Simulation summary

the first transition state in the aqueous cleavage of the Zn-O bond of Zn(OH)(H2O)2-OGa(OH)2(H2O) (a cluster model of an oxide of In, Ga, Zn or Sn, such as IGZO or ITO) by HF2⁻ (3 further explicit waters, etchant at 1 mol/L, a path on which the metal first binds the new group; at this point: Zn-F forms) was studied in ωB97M-V/SMD//B3LYP-D4, where its Wiberg bond index (WBI) for the Zn-O bond to the departing group equals 0.14. the first transition state in the aqueous cleavage of the Zn-O bond of Zn(OH)(H2O)2-OZn(OH)(H2O)2 (a cluster model of an oxide of In, Ga, Zn or Sn, such as IGZO or ITO) by HO2⁻ (keeping its O-O bond) (3 further explicit waters, etchant at 1 mol/L, a path on which the metal first binds the new group; at this point: Zn-O forms and H transfer) was studied in ωB97M-V/SMD//B3LYP-D4, where its Wiberg bond index (WBI) for the Zn-O bond to the departing group equals 0.17 and its WBI of the forming Zn–O bond equals 0.09.